Calculated properties

HfZrTi₂O₈ (Pmmm, orthorhombic) by SevenNet-l3i5 (machine-learned potential) -> volume 11.9 Å³/atom
Sr₂PdO₃ (Immm, orthorhombic), neutral palladium self-interstitial, 30-atom cell, chemical potentials of the pure elements by MACE-MPA-0+D3(BJ) (machine-learned potential) -> formation energy 2.95 eV
GeSi₄ (Cm, monoclinic), phosphorus on the silicon site (site 6 of 8), on 1 of 24 sublattice sites by r2SCAN -> substitution energy 0.39 eV
TaWN₂ (P3m1, trigonal), (112̄0) surface plane, t_film = 9.0 Å by MACE-MPA-0 (machine-learned potential) -> surface energy 0.99 J/m2